First-principles data

transfer of the cyclo-C(CH₂)CHCHCHCH ligand from the Rh adatom of Rh(cyclo-C(CH₂)CHCHCHCH)* to the Rh(111) surface by RPBE//rev-vdW-DF2 (remark: the saddle has no imaginary mode on a rigid slab) → intrinsic activation energy of the surface step, from the adsorbed reactant 0.47 eV
the reaction SiHN(C(CH3)(NCH3))(CH3)* → SiN(C(CH3)(NCH3))(CH3)* + H* on Ru(10-15) by rev-vdW-DF2 (remark: this method missed its lab check) → intrinsic activation energy of the surface step, from the adsorbed reactant 0.03 eV
the reaction MoF* → Mo* + F* on Si-terminated hexagonal MoSi2(10-11) by r2SCAN+rVV10//rev-vdW-DF2 (remark: the same calculation in rev-vdW-DF2 missed its lab check; the saddle has no imaginary mode on a rigid slab; an earlier saddle may be higher) → intrinsic activation energy of the surface step, from the adsorbed reactant 1.10 eV
reaction Mo(C6H6)(CO)3* → Mo(cyclo[CCHCHCHCHCH])(CO)3* + H* on Mo(110) precovered with 11.4 O per nm², 1.75 nm² cell by r2SCAN+rVV10//rev-vdW-DF2 (remark: the same calculation in rev-vdW-DF2 missed its lab check on clean surfaces' barriers; the layer rearranges into a higher form than its reference, and a lower one may exist; the layer has a lower arrangement that the search missed) → intrinsic activation energy of the surface step, from the adsorbed reactant 1.98 eV
Ti(NH₂)I(a) → TiI(a) + NH₂(a), TiN(100), N/Ti termination by r2SCAN+rVV10//rev-vdW-DF2 (remark: the same calculation in rev-vdW-DF2 missed its lab check) → intrinsic activation energy of the surface step, from the adsorbed reactant 1.86 eV
reaction (EtCp)* → cyclo[C(CHCH3)CHCHCHCH]* + H* on Ni/Si-terminated NiSi(111) by optB88-vdW//rev-vdW-DF2 (remark: the same calculation in rev-vdW-DF2 missed its lab check; the barrier may be too low, as DFT didn't follow the whole path) → intrinsic activation energy of the surface step, from the adsorbed reactant 1.36 eV
CH₃CH(CH₃)O(ads) → CH₃CHCH₃(ads) + O(ads) on Al-terminated γ-TiAl(110) by rev-vdW-DF2 (remark: this method missed its lab check) → intrinsic activation energy of the surface step, from the adsorbed reactant 0.93 eV
CO₂* → CO* + O* on Ir(111) by rev-vdW-DF2 (remark: this method missed its lab check) → intrinsic activation energy of the surface step, from the adsorbed reactant 0.49 eV, ETS relative to the gas-phase reactant 0.32 eV